Calculated properties

Within DFT-HSE06, the (114) surface plane of PbZr3O8 (space group #121) (terminated by O (out of 3 O) over O, half a plane of O and 2 Zr, from the bulk band edges) is found to have an electron affinity of 4.9 eV.
The (100) surface plane of marcasite FeTe2 (space group #58) (terminated by half a plane of Fe over Te, from the bulk band edges) was studied in DFT-HSE06, where its electron affinity equals 3.4 eV.
The (010) surface plane of BaCaCuF6 (space group #74) (terminated by half a plane of F over Cu, from the bulk band edges) was studied in DFT-HSE06, where its electron affinity equals 3.2 eV.
Within DFT-r2SCAN, the (010) surface plane of YAlGeO5 (space group #55) (terminated by 2 O over Y, from the bulk band edges) is found to have an electron affinity of 3.5 eV.
Within DFT-HSE06, the (100) surface plane of PdSe2 (space group #15) (terminated by Se over Pd, from the bulk band edges) is found to have an electron affinity of 5.4 eV. Measurements on PdSe2 (Pbca) find an electron affinity of 4.35 eV (nanostructure, 10.5 nm thick nanosheet).
Within r2SCAN+rVV10, the (110) surface plane of K2PdBr4 (space group #123) (terminated by half a plane of K over Br, from the bulk band edges) is found to have an electron affinity of 3.5 eV.
The (110) surface plane of Sr5Sn2P6 (space group #55) (terminated by Sr over P, Sr and SnP2, from the bulk band edges) was studied in DFT-HSE06, where its electron affinity equals 1.1 eV.
Within DFT-r2SCAN, the (110) surface plane of MgZnZrO4 (space group #74) (terminated by half a plane of Zn over MgZrO4, from the bulk band edges) is found to have an electron affinity of 2.2 eV.
Within DFT-HSE06, the (100) surface plane of K3Ta2S11 (space group #15) (terminated by K over S and S, from the bulk band edges) is found to have an electron affinity of 2.5 eV.
The (101) surface plane of BaSrSn (space group #62) (terminated by BaSn over Ba, from the bulk band edges) was studied in DFT-r2SCAN, where its electron affinity equals 2.3 eV.
The (010) surface plane of MgSiAsP (space group #9) (terminated by As over Mg, from the bulk band edges) was studied in DFT-r2SCAN, where its electron affinity equals 3.9 eV.
Within DFT-r2SCAN, the (001) surface plane of ordered AgBSe1.5S0.5 (space group #5) (terminated by half a plane of S over B, from the bulk band edges) is found to have an electron affinity of 3.8 eV.
Within DFT-r2SCAN, the (10-11) surface plane of Cs3(B12H12)Br (space group #166) (terminated by half a plane of Cs2Br over H, from the bulk band edges) is found to have an electron affinity of 0.2 eV.
The (100) surface plane of MgTa2O6 (space group #136) (terminated by 3 O over MgTa2, from the bulk band edges) was studied in DFT-HSE06, where its electron affinity equals 4.6 eV.
The (01-12) surface plane of Ba4HfRu3O12 (space group #166) (terminated by BaO over BaO2, from the bulk band edges) was studied in DFT-r2SCAN, where its electron affinity equals 2.8 eV.
Within DFT-r2SCAN, the (001) surface plane of Ti2Ni2GaSb (space group #122) (terminated by Ti over GaSb, from the bulk band edges) is found to have an electron affinity of 3.9 eV.
The (110) surface plane of Y4CrOS6 (space group #31) (terminated by half a plane of Cr over 2 S, from the bulk band edges) was studied in DFT-r2SCAN, where its electron affinity equals 3.9 eV.
The (100) surface plane of Na2UO2(BO3) (space group #63) (terminated by Na (out of NaO) over O (out of NaO) and UO3B, from the bulk band edges) was studied in DFT-HSE06, where its electron affinity equals -0.8 eV.
The (100) surface of AgOCN (space group P21/m) (ending in O over C, from the bulk band edges) was studied in r2SCAN+rVV10, where its electron affinity equals 3.0 eV.
Within DFT-HSE06, the (100) surface of BaY2O4 (space group Pnma) (ending in half a plane of Ba over O, from the bulk band edges) is found to have an electron affinity of -0.8 eV.
The (010) surface plane of bowieite (Rh2S3) (terminated by S over 2 S, from the bulk band edges) was studied in DFT-r2SCAN, where its electron affinity equals 5.4 eV.
The (0001) surface plane of beta-WSi2 (terminated by WSi2 over WSi2, from the bulk band edges) was studied in DFT-HSE06, where its electron affinity equals 3.4 eV.
The (001) surface plane of CoGeS (space group #14) (terminated by Ge over S, from the bulk band edges) was studied in DFT-HSE06, where its electron affinity equals 4.4 eV.
The (112) surface plane of scheelite-type SrZnF4 (terminated by F over 2 F, from the bulk band edges) was studied in DFT-r2SCAN, where its electron affinity equals 3.0 eV.